First-principles data

Y2AuSn3 (space group Fmmm, #69); r²SCAN; DOS(E_F) (with SOC) 0.43 per eV per atom